Computed values

compound; symmetry; case; functional; remark; ΔE_sub [eV]
rocksalt scandium monosulfide; Fm-3m; point defect Cr_Sc, 1 in every 16 substituted; r2SCAN meta-GGA; doubtful: two programs disagree under PBEsol; 2.38
beta-B3Si; -; point defect Se_Si (site 1 of 2), 1 in every 16 substituted; BLYP; doubtful: it includes the strain energy of another functional's geometry; 0.53